Calculated properties

OH/NH-terminated β-Si3N4(0001) (6.0/6.0 per nm²) after swapping 4.0 OH per nm² for Br, 1.50 nm^2 surface supercell / HSE06//r2SCAN+rVV10 (remark: the starting surface has a lower form) / change in the vacuum level from the unmodified surface, with potentials aligned deep in the slab: -0.19 eV
zinc-blende GaAs in F-43m, Pd_i defect, at the energy minimum of the migration path / DFT-PBEsol (remark: a rival form or path lies close; the same calculation in r2SCAN missed its lab check) / relaxation volume in charge state 0: 13.9 Å3
a Si dangling bond (backed by three N) with added SH near the interface of Si3N4 on the polar faces of GaN, 1.0 Å into the amorphous Si3N4 from interface 2, the N face, (000-1), of GaN against Si3N4 / DFT-HSE06 (remark: one site in one model; a metastable level; the glass itself may hold the carrier; a lower structure may be missing; the passivant also bonds to other atoms; the passivant doesn't stay bonded at the defect; the defect moves or rebonds away from this site; this method missed its lab check) / +3/+2 CTL relative to the GaN VBM: 0.52 eV
W on Ga's site with added H near the interface of amorphous Al2O3 on amorphous InGa3Zn2O8, 6.4 Å into the amorphous InGa3Zn2O8 from interface 1 / DFT-r2SCAN (remark: one site in one model; the glass itself may hold the carrier; includes a wider rearrangement of the stack; an unsure charge correction; not checked against measurements) / (+4/+3) charge transition level above the VBM of amorphous InGa3Zn2O8: 1.71 eV
wurtzite GaN in P63mc, Fe on Ga's site next to interstitial N, charge -1, spin 3/2, about Cs symmetry, nucleus: Ga with 4 N at 1.92 to 1.96 Å, 3.06 Å from the atom with the most spin, mean of 2 alike / DD-PBE0 on HSE06 geometries (remark: the isotropic part lacks core polarization) / isotropic hyperfine parameter a(⁶⁹Ga): 8.21 MHz / ⁶⁹Ga anisotropic hyperfine parameter b (A∥ = a + 2b): 0.88 MHz
interstitial H near the interface of amorphous SiO2 on β-Ga2O3(-201), 5.2 Å into the β-Ga2O3 from interface 1, bonded to 1 O at charge +1, bonded to 1 Ga at charge -1, Fermi level at the VBM of β-Ga2O3, against H2 molecules / DFT-r2SCAN (remark: one site in one model; not checked against measurements) / formation energy (q = -1): 3.97 eV
zircon-type HfSiO4, Y_Hf defect, total magnetic moment 1 μB for q = 0 and 0 μB for q = -1 / HISS (remark: such values missed their lab check) / vertical emission energy for recombination of a conduction band electron with the defect in charge state 0: 5.64 eV / optical ionization energy (vertical) for hole detrapping from charge 0: 2.57 eV
gaseous YCl2(NHtBu), name: (tert-butylamido)dichloroyttrium / G0W0@ωB97X-D3(BJ)//ωB97X-D3(BJ) (remark: not checked against measurements) / binding energy of the occupied level numbered 13 from the HOMO, degenerate sets counted once: 15.6 eV / binding energy of the occupied level numbered 14 from the HOMO, degenerate sets counted once: 16.2 eV / binding energy of the occupied level numbered 15 from the HOMO, degenerate sets counted once: 18.5 eV / binding energy of the occupied level numbered 16 from the HOMO, degenerate sets counted once: 22.6 eV / binding energy of the occupied level numbered 17 from the HOMO, degenerate sets counted once: 23.6 eV / binding energy of the occupied level numbered 18 from the HOMO, degenerate sets counted once: 23.9 eV
cluster of 3 rhodium atoms on the bare (001) face of C54 TiSi2, most stable structure found, including reactions with the surface / DFT-PBEsol (remark: the same calculation in r2SCAN+rVV10 missed its lab check; may include a change of the surface itself; it reacts with the surface, and a lower structure may well be missing; the thin slab distorts; the surface is metastable, as it has a lower form) / E_b/n relative to isolated adatoms (positive = attractive): 0.45 eV / energy per atom relative to the bulk metal: -1.73 eV / average energy per atom needed to remove all atoms of the cluster from the surface to vacuum as free atoms: 8.40 eV
Si-O bond breaking by HF2⁻ (aqueous, SiO_xN_y cluster model Si(OH)3-OSi(NH2)3), explicit solvation by 3 further H2O, 1 mol dm⁻³ etchant, by an associative mechanism / ωB97M-V/SMD//B3LYP-D4 (remark: this method missed its lab check) / ΔG_RC relative to isolated reactants (T = 25 °C): -11.5 kJ mol⁻¹ / G(TS1) − G(separated reactants) for Si–F formation at 25 °C: 29.0 kJ mol⁻¹ / free energy ΔG of the reaction intermediate referenced to infinitely separated reactants (adduct, 25 °C): 12.6 kJ mol⁻¹ / free energy of the second transition state (Si–O bond breaking) relative to the isolated reactants at 25 °C: 30.2 kJ mol⁻¹ / free energy of the product complex with respect to the isolated reactants at 25 °C: 11.1 kJ mol⁻¹
ilmenite-type RbNbO3, stress-free, space group R-3 / r2SCAN+rVV10 (remark: not checked against measurements; the ilmenite-type cell's phonons weren't tested) / ⟨Rb–X⟩ bond length: 2.897 Å / ECN of Rb: 7.4 / ⟨Nb–X⟩ bond length: 1.982 Å / ECN of Nb: 5.6
CaMgSi2O6 in non-crystalline form, reaction Si-O + NH3 → Si-NH2 + H-O of one molecule with one Si-O bond, single reaction site picked for a low TS: breaking bond 1.7 Å, first shell of attacked Si 5 O, first shell of leaving O 2 Si, angle at leaving atom 126° / r2SCAN+rVV10 (remark: barely checked against measurements; a learned potential made the glass; other bonds change too; probably about 0.2 eV too low, to judge by coupled cluster on molecules; the search is unsure in glasses with a metal) / energy of the transition state with respect to the separated reactants (free molecule and glass): 1.05 eV
HfZrO4 in Pc, C on O's site next to Sr on Hf's site, polar orthorhombic phase, Hf and Zr in alternate (001) planes, charge -1, at a 3-fold site of O, C1 symmetry, atom: the defect's C, with 1 O, 2 Hf, 1 Zr and 1 Sr as neighbours / DFT-r2SCAN / Einstein wavenumber ν̃_E in the stiffest direction with the remaining atoms held fixed: 755 1/cm / Einstein wavenumber along the intermediate principal axis (all other atoms fixed): 699 1/cm / ν̃_E (softest axis, all other atoms fixed): 400 1/cm
monoclinic HfO2, nearest-neighbor Ba_Hf–H_i pair, total magnetic moment 0 μB for q = +1 and 1 μB for q = 0 / DFT-HSE06 (remark: one charge is never the lowest (negative U); such values missed their lab check) / accepting-mode phonon energy ħΩ for charge state +1, along the +1/0 configuration coordinate: 45 meV / Franck–Condon shift d_FC in charge state 0, from the geometry of charge state +1: 4.02 eV / HR factor, q = 0, starting at the q = +1 geometry: 130 / accepting-mode phonon energy ħΩ for charge state 0, along the +1/0 configuration coordinate: 29 meV
sphalerite ZnSe, Se_i defect, ground-state configuration in each charge state / DFT-HSE06 (remark: not checked against measurements) / lowest of the three principal elastic dipole components, charge +1, Fermi level pinned to the VBM (positive = lattice dilation): 9.8 eV / P_2 (principal elastic dipole components ordered P_1 ≤ P_2 ≤ P_3, positive = expansive), q = +1, E_F = E_VBM: 13.6 eV / largest eigenvalue of the defect force-dipole tensor at charge +1, with the Fermi level at the valence band edge (positive when the defect expands the lattice): 14.8 eV
bare Mo(110), surface Mo atom (bonded to 10 Mo, and to C of the adsorbate; 0.1 Å above the adsorbate-free surface's top heavy atom; one of 2 alike) beside intact adsorbed C2H2, coverage 0.89 per nm² / PBEsol ΔSCF on r2SCAN+rVV10 geometries / Mo 3d5/2 BE (vs. E_F, one-point calibration to experiment): 227.76 eV / Mo 3d5/2 binding energy shift relative to the substrate peak: -0.13 eV